Within HSE, a neutral Sb vacancy (V_Sb) in Ni3Sb (space group Pm-3n) (32-atom cell) (remark: doubtful: the average over energy may be far from the value at the Fermi level itself, and can even change the other way) is found to have a mean density of states in a window of roughly ±0.4 eV centred on EF of 0.627 states/eV per atom.
Within GGA-PBEsol, a Pd substitutional on Ni (Pd_Ni) in Zr2Pt3NiSi4 (space group P-4m2) (1 in 4) is found to have a mean density of states in a window of roughly ±0.4 eV centred on EF of 0.400 states/eV per atom.
Mn4Fe3Ni5 (space group Cm) was studied in GGA-PBEsol (remark: not the ground state; doubtful), where its mean density of states in a window of roughly ±0.4 eV centred on EF equals 1.296 states/eV per atom, its electron spin polarization in an energy window around EF equals -6.70 % and its maximum local spin moment equals 2.102 μB.
A Pb substitutional on Ga (Pb_Ga) in Mn2Fe4Ga2C (space group P4/mmm) (12.5% Pb) was studied in GGA-PBEsol, where its mean density of states in a window of roughly ±0.4 eV centred on EF equals 0.751 states/eV per atom, its electron spin polarization in an energy window around EF equals -36.51 %, its total magnetic moment per cell equals 47.1 μB and its maximum local spin moment equals 2.307 μB.
A neutral Al vacancy (V_Al) in LaCuAlSi2 (space group I-4m2) (25-atom cell) was studied in r²SCAN, where its mean density of states in a window of roughly ±0.4 eV centred on EF equals 0.412 states/eV per atom.
Within DFT-LDA, Pb substituting for In in CaYAgIn (space group F-43m) (1 in 8) is found to have a mean density of states in a window of roughly ±0.4 eV centred on EF of 0.545 states/eV per atom.
Mg2RhIn3 (space group Pmma) was studied in TM, where its mean density of states in a window of roughly ±0.4 eV centred on EF equals 0.348 states/eV per atom.
In substituting for Sn in YNiSn (space group P31m) (1 in 9) was studied in HSE, where its mean density of states in a window of roughly ±0.4 eV centred on EF equals 0.349 states/eV per atom.
Within GGA-PBEsol, V3Al (space group Pm-3n) is found to have a mean density of states in a window of roughly ±0.4 eV centred on EF of 1.482 states/eV per atom, an electron spin polarization in an energy window around EF of -2.47 % and a maximum local spin moment of 0.101 μB.
La2Ni2Sn (space group P4/mbm) was studied in GGA-PBEsol, where its mean density of states in a window of roughly ±0.4 eV centred on EF equals 0.725 states/eV per atom.
Within LDA (VWN), HfNb2Sb (space group Cmcm) is found to have a mean density of states in a window of roughly ±0.4 eV centred on EF of 0.744 states/eV per atom.
A La substitutional on Y (La_Y) (next to 3 Ca, 12 Mg and 1 Y) in CaMg8Y3 (space group P3m1) (1 in 9) was studied in PBEsol+SOC, where its mean density of states in a window of roughly ±0.4 eV centred on EF equals 0.991 states/eV per atom.
An Y substitutional on Sr (Y_Sr) in SrMg6Ag2 (space group P4/mmm) (1 in 4) was studied in r²SCAN, where its mean density of states in a window of roughly ±0.4 eV centred on EF equals 0.413 states/eV per atom.
Ti8Al4C3N (space group P2/m) was studied in SCAN+rVV10, where its mean density of states in a window of roughly ±0.4 eV centred on EF equals 0.378 states/eV per atom.
Within mTASK, Ta4Se7S (space group Pm) (remark: doubtful: the cells may differ in a second way, such as a distortion that only some of them made, so their differences needn't come from the stated change) is found to have a mean density of states in a window of roughly ±0.4 eV centred on EF of 0.460 states/eV per atom.
A neutral Ir vacancy (V_Ir) in Sr2Ir2O7 (space group Fd-3m) (44-atom cell) was studied in GGA-PBEsol, where its mean density of states in a window of roughly ±0.4 eV centred on EF equals 0.708 states/eV per atom, its electron spin polarization in an energy window around EF equals 10.95 %, its total magnetic moment per cell equals 4.066 μB and its maximum local spin moment equals 0.415 μB.
Within r2SCAN-L, LaYRh4Si4 (space group P4/mmm) is found to have a mean density of states in a window of roughly ±0.4 eV centred on EF of 0.489 states/eV per atom.
Within optB88-vdW, a Ge substitutional on In (Ge_In) in Ba5Pt2In (space group Fmmm) (1 in 4) is found to have a mean density of states in a window of roughly ±0.4 eV centred on EF of 0.705 states/eV per atom.
Within r²SCAN, a neutral Si vacancy (6-fold site) in Sc2Cu2Si3 (space group P21/m) (28-atom cell) is found to have a mean density of states in a window of roughly ±0.4 eV centred on EF of 0.321 states/eV per atom.
Zr substituting for Nb (7-fold site) in Nb2B3 (space group Cmcm) (25% Zr) was studied in vdW-DF2, where its mean density of states in a window of roughly ±0.4 eV centred on EF equals 0.278 states/eV per atom.
Neutral vanadium on the Ni site (site 3 of 3) in V3Ni5 (space group Pbam) (32-atom cell) was studied in HISS, where its mean density of states in a window of roughly ±0.4 eV centred on EF equals 0.616 states/eV per atom.
Hf2AgCu (space group P4mm) was studied in r2SCAN+rVV10, where its mean density of states in a window of roughly ±0.4 eV centred on EF equals 0.485 states/eV per atom.
Ta substituting for V in BaRuV2O8 (space group P-3m1) (1 in 6) was studied in GGA-PBEsol, where its mean density of states in a window of roughly ±0.4 eV centred on EF equals 0.297 states/eV per atom, its electron spin polarization in an energy window around EF equals -68.71 %, its total magnetic moment per cell equals 5.998 μB and its maximum local spin moment equals 1.090 μB.
Ag6InSb (space group P4/mmm) was studied in HSE, where its mean density of states in a window of roughly ±0.4 eV centred on EF equals 0.234 states/eV per atom.
Within DFT-LDA, neutral Ga on the Zr site (Ga_Zr) (15-fold site) in Zr3GaO (space group Cmcm) (30-atom cell) is found to have a mean density of states in a window of roughly ±0.4 eV centred on EF of 0.614 states/eV per atom.
Within r2SCAN+rVV10, a Cu substitutional on Ni (Cu_Ni) in Mg3Ni4P4 (space group C2/m) (1 in 12) is found to have a mean density of states in a window of roughly ±0.4 eV centred on EF of 0.385 states/eV per atom.
AuSbTe2 (space group Cmmm) was studied in optB88-vdW, where its mean density of states in a window of roughly ±0.4 eV centred on EF equals 0.488 states/eV per atom.
Within HSE, BaCu2GaSe4 (space group I-42m) is found to have a mean density of states in a window of roughly ±0.4 eV centred on EF of 0.317 states/eV per atom.
Within vdW-DF2, neutral Ni on the Ge site (Ni_Ge) in FeNi6Ge (space group P4/mmm) (32-atom cell) is found to have a mean density of states in a window of roughly ±0.4 eV centred on EF of 1.018 states/eV per atom, an electron spin polarization in an energy window around EF of -34.80 %, a total magnetic moment per cell of 20.19 μB and a maximum local spin moment of 2.708 μB.
Ta substituting for Hf in HfZrTiTe6 (space group P3m1) (1 in 4) was studied in HSE06+D3(BJ), where its mean density of states in a window of roughly ±0.4 eV centred on EF equals 0.282 states/eV per atom.
A P substitutional on C (P_C) (site 1 of 2) in Nb4GaC3 (space group P63/mmc) (4.17% P) was studied in GAM, where its mean density of states in a window of roughly ±0.4 eV centred on EF equals 0.333 states/eV per atom.
A Pb substitutional on In (Pb_In) in hexagonal Ni3In (1 in 6) was studied in MVS, where its mean density of states in a window of roughly ±0.4 eV centred on EF equals 1.228 states/eV per atom, its electron spin polarization in an energy window around EF equals -1.16 % and its maximum local spin moment equals 0.023 μB.